When the Y-Rh-In compound YRh₂In (#225) is calculated with r2SCAN meta-GGA, the minimum Rh–In interatomic distance is 2.86 Å and the minimum Y–Rh interatomic distance is 2.86 Å. We ran r2SCAN meta-GGA on the La-Rh-Bi compound LaRh₂Bi₂ (#11) and found that its minimum Rh–Bi interatomic distance is 2.65 Å and its minimum La–Rh interatomic distance is 2.96 Å.